Simulation summary

## clean W(110), bis(cyclopentadienyl)dihydridomolybdenum adsorbed on a full inhibitor layer of bis(dimethylamino)dimethylsilane (bound by SiMe2(NMe2)2 → SiC4H12N* + C2H6N*; 1.3 per nm²), less one molecule per cell,, in-plane cell area 1.48 nm²
optB88-vdW//r2SCAN+rVV10 results
remark: not checked against measurements
adsorption energy of the intact molecule, negative when bound: -3.87 eV